We ran r2SCAN on Mg3PdO2(BO3)2 (C2/m, No. 12) and found that its elastic constant (C44) is 54.1 GPa, its elastic constant (C55) is 102 GPa, its elastic constant (C66) is 45.5 GPa, its elastic constant (C15) is -11.7 GPa, its elastic constant (C25) is -11.5 GPa and its elastic constant (C35) is 14.6 GPa.
We ran r2SCAN+rVV10 on CoN2F2 (P-3m1, No. 164) and found that its elastic constant (C11) is 92.2 GPa, its elastic constant (C12) is 35.9 GPa, its elastic constant (C13) is 14.5 GPa, its elastic constant (C33) is 22.0 GPa, its elastic constant (C44) is 0.6 GPa and its elastic constant (C14) is 0.1 GPa.
We ran r2SCAN on Hf2Ga3 (Fdd2, No. 43) and found that its elastic constant (C11) is 249 GPa, its elastic constant (C12) is 71.0 GPa, its elastic constant (C13) is 65.2 GPa, its elastic constant (C22) is 232 GPa, its elastic constant (C23) is 94.4 GPa and its elastic constant (C33) is 218 GPa.
When Nb4SnB2As (P-6m2, No. 187) is calculated with r2SCAN, the elastic constant (C11) is 287 GPa, the elastic constant (C12) is 102 GPa, the elastic constant (C13) is 126 GPa, the elastic constant (C33) is 308 GPa and the elastic constant (C44) is 148 GPa.
We ran r2SCAN on BaLa2WO7 (P21/c, No. 14) and found that its elastic constant (C44) is 48.6 GPa, its elastic constant (C55) is 61.7 GPa, its elastic constant (C66) is 66.2 GPa, its elastic constant (C15) is -12.8 GPa, its elastic constant (C25) is -4.2 GPa and its elastic constant (C35) is -13.5 GPa.
When MgZn3Sb3 (R-3, No. 148) is calculated with r2SCAN, the elastic constant (C15) is -4.4 GPa.
When NiCr2GeO6 (R3, No. 146) is calculated with r2SCAN+U, the elastic constant (C11) is 390 GPa, the elastic constant (C12) is 162 GPa, the elastic constant (C13) is 147 GPa, the elastic constant (C33) is 351 GPa, the elastic constant (C44) is 127 GPa and the elastic constant (C14) is -1.6 GPa.
We ran r2SCAN on Na3OsO4(OH)2 (P21/m, No. 11) and found that its elastic constant (C11) is 72.1 GPa, its elastic constant (C12) is 29.9 GPa, its elastic constant (C13) is 34.8 GPa, its elastic constant (C22) is 59.6 GPa, its elastic constant (C23) is 23.7 GPa and its elastic constant (C33) is 101 GPa.
When Ge2AsTe4 (C2/m, No. 12) is calculated with r2SCAN+rVV10, the elastic constant (C46) is 7.0 GPa.
We ran r2SCAN+U on FeTi4(PO4)6 (P-1, No. 2) and found that its elastic constant (C24) is -11.0 GPa, its elastic constant (C25) is -8.7 GPa, its elastic constant (C26) is -31.4 GPa, its elastic constant (C34) is -11.7 GPa, its elastic constant (C35) is -21.3 GPa and its elastic constant (C36) is -14.4 GPa.
When Y2MoCrC3 (Cm, No. 8) is calculated with r2SCAN, the elastic constant (C44) is 63.6 GPa, the elastic constant (C55) is 83.4 GPa, the elastic constant (C66) is 88.1 GPa, the elastic constant (C15) is -29.1 GPa, the elastic constant (C25) is 8.6 GPa and the elastic constant (C35) is 13.1 GPa.
We ran r2SCAN on Zn2PN3 (Cmc21) and found that its elastic constant (C44) is 107 GPa, its elastic constant (C55) is 91.3 GPa and its elastic constant (C66) is 95.4 GPa.
We ran r2SCAN on Sr2ScOsO6 (P21/c, No. 14) and found that its elastic constant (C11) is 273 GPa, its elastic constant (C12) is 126 GPa, its elastic constant (C13) is 118 GPa, its elastic constant (C22) is 280 GPa, its elastic constant (C23) is 89.1 GPa and its elastic constant (C33) is 302 GPa.
We ran r2SCAN on AgNb3S6 (P63/mcm, No. 193) and found that its elastic constant (C11) is 179 GPa, its elastic constant (C12) is 63.3 GPa, its elastic constant (C13) is 25.1 GPa, its elastic constant (C33) is 63.7 GPa and its elastic constant (C44) is 10.3 GPa.
When Ca2BiPtO6 (P21/c, No. 14) is calculated with r2SCAN, the elastic constant (C44) is 58.4 GPa, the elastic constant (C55) is 36.9 GPa, the elastic constant (C66) is 74.1 GPa, the elastic constant (C15) is -4.7 GPa, the elastic constant (C25) is 10.2 GPa and the elastic constant (C35) is -1.0 GPa.
When GeNb2O6 (Cc) is calculated with r2SCAN, the elastic constant (C46) is 9.8 GPa.